Computed values

1. C7H14N4O5S [P1, No. 1]: r²SCAN+rVV10 VB1–VB2 splitting 0.15 eV